Relaxed structures from a DFT study of CoCl2 adsorbed on Si-terminated CoSi2(111) precovered with 16.1 Si per nm²

They can include metastable forms and reference structures, such as a clean host or a free molecule. Learned potentials proposed many of the starting structures, and made any amorphous part.

A slab (Cl2Co37Si90), relaxed in rev-vdW-DF2 with the first 54 atoms held:
129
Lattice="11.3475 0 0 -5.6737 9.8272 0 0 0 30" pbc="T T F"
Si 0 2.184 6
Si 3.783 2.184 6
Si 7.565 2.184 6
Si -1.891 5.46 6
Si 1.891 5.46 6
Si 5.674 5.46 6
Si -3.782 8.735 6
Si 0 8.735 6
Si 3.783 8.735 6
Co 1.891 1.092 6.772
Co 5.674 1.092 6.772
Co 9.456 1.092 6.772
Co 0 4.368 6.772
Co 3.783 4.368 6.772
Co 7.565 4.368 6.772
Co -1.891 7.643 6.772
Co 1.891 7.643 6.772
Co 5.674 7.643 6.772
Si 0 0 7.544
Si 3.783 0 7.544
Si 7.565 0 7.544
Si -1.891 3.276 7.544
Si 1.891 3.276 7.544
Si 5.674 3.276 7.544
Si -3.783 6.552 7.544
Si 0 6.552 7.544
Si 3.783 6.552 7.544
Si 1.891 1.092 9.088
Si 5.674 1.092 9.088
Si 9.456 1.092 9.088
Si 0 4.368 9.088
Si 3.783 4.368 9.088
Si 7.565 4.368 9.088
Si -1.891 7.643 9.088
Si 1.891 7.643 9.088
Si 5.674 7.643 9.088
Co 0 0 9.861
Co 3.783 0 9.861
Co 7.565 0 9.861
Co -1.891 3.276 9.861
Co 1.891 3.276 9.861
Co 5.674 3.276 9.861
Co -3.783 6.552 9.861
Co 0 6.552 9.861
Co 3.783 6.552 9.861
Si 0 2.184 10.633
Si 3.783 2.184 10.633
Si 7.565 2.184 10.633
Si -1.891 5.46 10.633
Si 1.891 5.46 10.633
Si 5.674 5.46 10.633
Si -3.782 8.735 10.633
Si 0 8.735 10.633
Si 3.783 8.735 10.633
Si -1.862 3.259 12.184
Si 1.913 3.253 12.178
Si 5.709 3.255 12.179
Si -3.736 6.542 12.183
Si 0.017 6.542 12.182
Si 3.813 6.544 12.178
Si -5.646 9.811 12.185
Si -1.859 9.791 12.183
Si 1.92 9.81 12.184
Co 3.808 2.146 12.927
Co 1.9 5.455 12.933
Co 5.719 5.457 12.927
Co 0.026 2.174 12.961
Co 7.589 2.17 12.956
Co -1.863 5.442 12.965
Co -3.758 8.721 12.959
Co 0.03 8.72 12.965
Co 3.804 8.718 12.961
Si 3.807 4.354 13.6
Si 1.908 1.075 13.725
Si 5.699 1.076 13.72
Si 9.473 1.082 13.72
Si 0.014 4.358 13.732
Si 7.591 4.354 13.72
Si -1.871 7.632 13.729
Si 1.906 7.636 13.732
Si 5.697 7.637 13.725
Si 3.812 2.121 15.212
Si 1.889 5.461 15.213
Si 5.742 5.466 15.212
Si 0 2.163 15.259
Si 7.59 2.169 15.259
Si -1.866 5.442 15.273
Si -3.763 8.724 15.268
Si 0.028 8.722 15.273
Si 3.801 8.746 15.259
Co 3.839 4.335 15.859
Co 1.905 1.08 16.093
Co 5.695 1.083 16.081
Co 9.473 1.082 16.075
Co 0.027 4.35 16.11
Co 7.583 4.354 16.081
Co -1.866 7.629 16.071
Co 1.92 7.629 16.11
Co 5.691 7.638 16.093
Si 1.952 3.282 16.606
Si 3.808 6.496 16.607
Si -1.881 3.267 16.809
Si 5.681 3.272 16.758
Si -3.765 6.542 16.81
Si 0.018 6.541 16.824
Si -5.665 9.822 16.805
Si -1.874 9.817 16.81
Si 1.904 9.822 16.809
Si 3.75 4.387 18.044
Si 1.888 1.066 18.425
Si 5.638 1.134 18.417
Si 9.442 1.101 18.4
Si -0.053 4.396 18.449
Si 7.511 4.378 18.417
Si -1.9 7.649 18.395
Si 1.84 7.676 18.448
Si 5.695 7.659 18.425
Si 1.889 3.294 19.278
Si 3.766 6.545 19.277
Si 7.527 0.053 19.439
Si 9.392 3.283 19.439
Si 5.543 3.352 19.443
Si 11.323 0.014 19.453
Si -3.778 6.561 19.456
Si -0.046 6.578 19.478
Si -1.897 9.819 19.456
Co 3.662 4.438 20.161
Cl 2.106 3.287 21.494
Cl 3.878 6.359 21.494

A slab (Cl2Co37Si90), relaxed in rev-vdW-DF2 with the first 54 atoms held:
129
Lattice="11.3475 0 0 -5.6737 9.8272 0 0 0 30" pbc="T T F"
Si 0 2.184 6
Si 3.783 2.184 6
Si 7.565 2.184 6
Si -1.891 5.46 6
Si 1.891 5.46 6
Si 5.674 5.46 6
Si -3.782 8.735 6
Si 0 8.735 6
Si 3.783 8.735 6
Co 1.891 1.092 6.772
Co 5.674 1.092 6.772
Co 9.456 1.092 6.772
Co 0 4.368 6.772
Co 3.783 4.368 6.772
Co 7.565 4.368 6.772
Co -1.891 7.643 6.772
Co 1.891 7.643 6.772
Co 5.674 7.643 6.772
Si 0 0 7.544
Si 3.783 0 7.544
Si 7.565 0 7.544
Si -1.891 3.276 7.544
Si 1.891 3.276 7.544
Si 5.674 3.276 7.544
Si -3.783 6.552 7.544
Si 0 6.552 7.544
Si 3.783 6.552 7.544
Si 1.891 1.092 9.088
Si 5.674 1.092 9.088
Si 9.456 1.092 9.088
Si 0 4.368 9.088
Si 3.783 4.368 9.088
Si 7.565 4.368 9.088
Si -1.891 7.643 9.088
Si 1.891 7.643 9.088
Si 5.674 7.643 9.088
Co 0 0 9.861
Co 3.783 0 9.861
Co 7.565 0 9.861
Co -1.891 3.276 9.861
Co 1.891 3.276 9.861
Co 5.674 3.276 9.861
Co -3.783 6.552 9.861
Co 0 6.552 9.861
Co 3.783 6.552 9.861
Si 0 2.184 10.633
Si 3.783 2.184 10.633
Si 7.565 2.184 10.633
Si -1.891 5.46 10.633
Si 1.891 5.46 10.633
Si 5.674 5.46 10.633
Si -3.782 8.735 10.633
Si 0 8.735 10.633
Si 3.783 8.735 10.633
Si -1.862 3.259 12.184
Si 1.913 3.253 12.178
Si 5.709 3.255 12.179
Si -3.736 6.542 12.182
Si 0.017 6.542 12.182
Si 3.813 6.544 12.178
Si -5.646 9.811 12.185
Si -1.86 9.791 12.182
Si 1.92 9.81 12.184
Co 3.807 2.146 12.927
Co 1.899 5.455 12.933
Co 5.719 5.457 12.927
Co 0.026 2.174 12.961
Co 7.588 2.17 12.956
Co -1.863 5.442 12.965
Co -3.758 8.721 12.959
Co 0.029 8.72 12.965
Co 3.804 8.718 12.961
Si 3.807 4.353 13.6
Si 1.908 1.075 13.725
Si 5.699 1.076 13.721
Si 9.473 1.082 13.72
Si 0.013 4.358 13.732
Si 7.591 4.354 13.72
Si -1.871 7.631 13.729
Si 1.906 7.636 13.732
Si 5.697 7.637 13.725
Si 3.812 2.121 15.212
Si 1.888 5.461 15.213
Si 5.742 5.465 15.212
Si 0 2.162 15.259
Si 7.59 2.169 15.259
Si -1.866 5.442 15.273
Si -3.763 8.723 15.268
Si 0.028 8.722 15.273
Si 3.801 8.745 15.259
Co 3.839 4.334 15.858
Co 1.905 1.079 16.093
Co 5.694 1.082 16.082
Co 9.473 1.081 16.075
Co 0.027 4.35 16.111
Co 7.583 4.354 16.081
Co -1.866 7.629 16.072
Co 1.92 7.628 16.11
Co 5.691 7.638 16.094
Si 1.952 3.282 16.605
Si 3.808 6.495 16.607
Si -1.881 3.267 16.809
Si 5.681 3.271 16.758
Si -3.765 6.541 16.811
Si 0.018 6.541 16.824
Si -5.665 9.822 16.805
Si -1.874 9.816 16.811
Si 1.904 9.822 16.809
Si 3.751 4.386 18.043
Si 1.889 1.065 18.425
Si 5.638 1.133 18.418
Si 9.442 1.101 18.4
Si -0.054 4.396 18.449
Si 7.511 4.378 18.416
Si -1.9 7.649 18.395
Si 1.842 7.674 18.448
Si 5.695 7.659 18.426
Si 1.888 3.294 19.277
Si 3.767 6.543 19.278
Si 7.527 0.052 19.438
Si 9.391 3.283 19.439
Si 5.543 3.351 19.443
Si 11.323 0.015 19.453
Si -3.778 6.56 19.456
Si -0.046 6.579 19.478
Si -1.897 9.819 19.456
Co 3.662 4.434 20.16
Cl 2.109 3.278 21.491
Cl 3.869 6.354 21.496

A slab (Cl2Co37Si90, net moment 1.1 μB), relaxed in rev-vdW-DF2 with the first 54 atoms held:
129
Lattice="11.3475 0 0 -5.6737 9.8272 0 0 0 30" pbc="T T F"
Si 0 2.184 6
Si 3.783 2.184 6
Si 7.565 2.184 6
Si -1.891 5.46 6
Si 1.891 5.46 6
Si 5.674 5.46 6
Si -3.782 8.735 6
Si 0 8.735 6
Si 3.783 8.735 6
Co 1.891 1.092 6.772
Co 5.674 1.092 6.772
Co 9.456 1.092 6.772
Co 0 4.368 6.772
Co 3.783 4.368 6.772
Co 7.565 4.368 6.772
Co -1.891 7.643 6.772
Co 1.891 7.643 6.772
Co 5.674 7.643 6.772
Si 0 0 7.544
Si 3.783 0 7.544
Si 7.565 0 7.544
Si -1.891 3.276 7.544
Si 1.891 3.276 7.544
Si 5.674 3.276 7.544
Si -3.783 6.552 7.544
Si 0 6.552 7.544
Si 3.783 6.552 7.544
Si 1.891 1.092 9.088
Si 5.674 1.092 9.088
Si 9.456 1.092 9.088
Si 0 4.368 9.088
Si 3.783 4.368 9.088
Si 7.565 4.368 9.088
Si -1.891 7.643 9.088
Si 1.891 7.643 9.088
Si 5.674 7.643 9.088
Co 0 0 9.861
Co 3.783 0 9.861
Co 7.565 0 9.861
Co -1.891 3.276 9.861
Co 1.891 3.276 9.861
Co 5.674 3.276 9.861
Co -3.783 6.552 9.861
Co 0 6.552 9.861
Co 3.783 6.552 9.861
Si 0 2.184 10.633
Si 3.783 2.184 10.633
Si 7.565 2.184 10.633
Si -1.891 5.46 10.633
Si 1.891 5.46 10.633
Si 5.674 5.46 10.633
Si -3.782 8.735 10.633
Si 0 8.735 10.633
Si 3.783 8.735 10.633
Si -1.864 3.263 12.18
Si 1.92 3.267 12.185
Si 5.696 3.263 12.177
Si -3.757 6.538 12.179
Si 0.03 6.538 12.186
Si 3.807 6.535 12.184
Si -5.65 9.813 12.181
Si -1.865 9.814 12.182
Si 1.915 9.809 12.18
Co 0.025 2.177 12.947
Co 7.585 2.17 12.932
Co -1.865 5.446 12.948
Co 5.694 5.444 12.95
Co 3.807 2.177 12.951
Co 1.916 5.451 12.967
Co -3.76 8.721 12.95
Co 0.026 8.723 12.957
Co 3.8 8.719 12.953
Si 1.907 1.08 13.705
Si 5.688 1.081 13.709
Si 9.481 1.084 13.69
Si 0.02 4.36 13.722
Si 3.797 4.362 13.728
Si 7.588 4.363 13.696
Si -1.876 7.631 13.709
Si 1.908 7.63 13.735
Si 5.693 7.634 13.703
Si 0.025 2.182 15.243
Si 3.776 2.165 15.24
Si 7.594 2.184 15.199
Si -1.868 5.457 15.245
Si 5.691 5.472 15.237
Si -3.77 8.725 15.248
Si -0.001 8.713 15.247
Si 3.811 8.718 15.242
Si 1.907 5.455 15.268
Co 9.471 1.106 16.038
Co 1.905 1.081 16.052
Co 5.691 1.091 16.082
Co 0.02 4.365 16.082
Co 3.801 4.36 16.102
Co 7.594 4.352 16.052
Co -1.88 7.637 16.057
Co 1.906 7.64 16.12
Co 5.687 7.636 16.055
Si 7.592 0.005 16.579
Si 5.698 3.28 16.565
Si -1.864 3.276 16.755
Si 1.9 3.254 16.787
Si -3.772 6.543 16.767
Si -0.004 6.546 16.795
Si 3.806 6.548 16.803
Si -5.667 9.821 16.762
Si -1.891 9.813 16.777
Si 9.397 1.095 18.336
Si 5.654 1.044 18.395
Si 1.862 1.066 18.377
Si 0.001 4.335 18.39
Si 7.566 4.294 18.353
Si 3.698 4.368 18.412
Si 1.875 7.496 18.436
Si -1.903 7.591 18.382
Si 5.653 7.607 18.377
Si 5.604 3.268 19.281
Si 1.874 9.707 19.252
Si 7.541 6.475 19.394
Si -1.93 9.776 19.409
Si 5.61 9.81 19.378
Si 1.845 3.219 19.461
Si -1.859 3.266 19.465
Si -0.055 6.48 19.472
Si 3.798 6.513 19.489
Co 7.575 2.15 19.825
Cl 7.705 0.208 21.388
Cl 5.851 3.323 21.411

A slab (Cl2Co37Si90), relaxed in rev-vdW-DF2 with the first 54 atoms held:
129
Lattice="11.3475 0 0 -5.6737 9.8272 0 0 0 30" pbc="T T F"
Si 0 2.184 6
Si 3.783 2.184 6
Si 7.565 2.184 6
Si -1.891 5.46 6
Si 1.891 5.46 6
Si 5.674 5.46 6
Si -3.782 8.735 6
Si 0 8.735 6
Si 3.783 8.735 6
Co 1.891 1.092 6.772
Co 5.674 1.092 6.772
Co 9.456 1.092 6.772
Co 0 4.368 6.772
Co 3.783 4.368 6.772
Co 7.565 4.368 6.772
Co -1.891 7.643 6.772
Co 1.891 7.643 6.772
Co 5.674 7.643 6.772
Si 0 0 7.544
Si 3.783 0 7.544
Si 7.565 0 7.544
Si -1.891 3.276 7.544
Si 1.891 3.276 7.544
Si 5.674 3.276 7.544
Si -3.783 6.552 7.544
Si 0 6.552 7.544
Si 3.783 6.552 7.544
Si 1.891 1.092 9.088
Si 5.674 1.092 9.088
Si 9.456 1.092 9.088
Si 0 4.368 9.088
Si 3.783 4.368 9.088
Si 7.565 4.368 9.088
Si -1.891 7.643 9.088
Si 1.891 7.643 9.088
Si 5.674 7.643 9.088
Co 0 0 9.861
Co 3.783 0 9.861
Co 7.565 0 9.861
Co -1.891 3.276 9.861
Co 1.891 3.276 9.861
Co 5.674 3.276 9.861
Co -3.783 6.552 9.861
Co 0 6.552 9.861
Co 3.783 6.552 9.861
Si 0 2.184 10.633
Si 3.783 2.184 10.633
Si 7.565 2.184 10.633
Si -1.891 5.46 10.633
Si 1.891 5.46 10.633
Si 5.674 5.46 10.633
Si -3.782 8.735 10.633
Si 0 8.735 10.633
Si 3.783 8.735 10.633
Si 5.705 3.24 12.183
Si -1.862 3.259 12.184
Si 1.919 3.26 12.185
Si -3.748 6.531 12.179
Si 0.029 6.535 12.184
Si 3.804 6.529 12.178
Si -5.644 9.82 12.178
Si -1.845 9.817 12.182
Si 1.907 9.818 12.182
Co 5.698 5.422 12.927
Co -3.738 8.733 12.928
Co 3.79 8.73 12.932
Co 0.021 2.166 12.961
Co 3.806 2.17 12.959
Co 7.594 2.168 12.965
Co -1.868 5.446 12.956
Co 1.917 5.45 12.961
Co 0.028 8.718 12.965
Si 5.698 7.629 13.6
Si 1.914 1.086 13.725
Si 5.694 1.08 13.729
Si 9.471 1.085 13.732
Si 0.016 4.358 13.72
Si 3.799 4.35 13.724
Si 7.589 4.352 13.721
Si -1.865 7.63 13.72
Si 1.905 7.634 13.732
Si 5.702 5.397 15.212
Si -3.715 8.742 15.212
Si 3.779 8.737 15.213
Si 0.018 2.194 15.259
Si 3.802 2.172 15.268
Si 7.592 2.171 15.273
Si -1.867 5.445 15.259
Si 1.891 5.438 15.259
Si 0.025 8.718 15.273
Co 5.73 7.611 15.86
Co 1.908 1.087 16.093
Co 5.698 1.077 16.072
Co 9.484 1.077 16.11
Co 0.016 4.358 16.075
Co 3.795 4.356 16.093
Co 7.585 4.359 16.082
Co -1.873 7.63 16.082
Co 1.918 7.626 16.11
Si 3.843 6.558 16.605
Si 5.699 9.772 16.607
Si -1.879 3.271 16.809
Si 1.899 3.271 16.805
Si 5.69 3.265 16.811
Si -3.776 6.548 16.758
Si 0.01 6.543 16.809
Si -1.874 9.818 16.81
Si 1.909 9.817 16.823
Si 5.64 7.662 18.045
Si 1.911 1.109 18.425
Si 5.665 1.098 18.394
Si 9.404 1.124 18.448
Si 3.778 4.341 18.424
Si -0.016 4.376 18.4
Si 7.527 4.41 18.418
Si -1.947 7.655 18.417
Si 1.836 7.672 18.448
Si 3.777 6.569 19.277
Si 5.656 9.82 19.278
Si 9.416 3.329 19.439
Si -0.067 6.559 19.438
Si 7.431 6.628 19.443
Si 3.786 0.01 19.456
Si 7.518 0.026 19.479
Si 1.865 3.291 19.453
Si 5.666 3.268 19.456
Co 5.549 7.714 20.162
Cl 3.993 6.564 21.492
Cl 5.765 9.636 21.495
